Computed values

Compound & Space group & System & Functional & Remark & Result \\
\hline
CaRh$_4$P$_3$ & P4/mmm, no. 123 & - & DFT (LDA) & - & average volume per atom 14.5 Å³ per atom \\
In$_3$GaAl$_2$P$_2$As$_4$ & P1, no. 1 & - & DFT-r2SCAN & - & electron band mass 0.09 mₑ \\
RbSrMg$_4$ & F$\bar{4}$3m, no. 216 & fixed BaSrMg$_4$ cell & DFT-PBEsol & doubtful & D(E) averaged from about 0.2 eV below to about 0.2 eV above E$_F$ 0.803 states/eV per atom \\
YPdAu$_4$ & F$\bar{4}$3m, no. 216 & - & DFT-PBEsol & - & bulk resistivity at room temperature 40.9 uOhm cm \\
InAl$_4$BP$_6$ & P3m1, no. 156 & - & DFT-r2SCAN & - & calculated E$_g$ 0.55 eV \\
SrWO4 & Cmc21 & - & PET-MAD-S 1.6 (machine-learned potential) & - & energy relative to the I41/a phase 102.8 meV atom⁻¹ \\
Rh4NiIrAl6 & I4/mmm & - & DFT-r2SCAN & - & ρ$_{calc}$ 8.732 g/cm³; average nearest-neighbor distance 2.564 Å; unit-cell parameter a 4.211 Å; cell length c 17.68 Å; average of the 8 shortest interatomic distances from the Ir site 2.551 Å \\
Cd$_2$Mg$_3$ZnTe$_6$ & P1, no. 1 & - & DFT-r2SCAN & - & average high-frequency dielectric constant 6.118; static refractive index n(0) averaged over directions 2.474 \\